Simulation summary

* A15 Nb₃Ge (space group Pm3̄n, no. 223), +1.5% [110] uniaxial strain, lateral dimensions fixed: SevenNet-l3i5 (machine-learned potential) E_strained − E_unstrained 3.055 meV/atom, axial stress under uniaxial loading (tensile positive) 3.704 GPa
* Hg₂Zn₃S₂Te₃ (space group R3m, no. 160), -1% (101̄0) biaxial strain: r2SCAN+rVV10 E_strained − E_unstrained 1.387 meV/atom, average of the two in-plane principal stresses (tension taken as positive) -0.844 GPa
* RbLiGeF₆ (space group P312, no. 149), shear strain of +2.4% between the [0001] and [11̄00] directions: r²SCAN E_strained − E_unstrained 0.430 meV/atom, shear stress 0.372 GPa
* MgVI₄ (space group R3̄m, no. 166), +1.2% axial strain in the [112̄0] direction: PET-OMat-S+D3(BJ) (machine-learned potential) E_strained − E_unstrained 0.752 meV/atom, axial stress under uniaxial loading (tensile positive) 0.612 GPa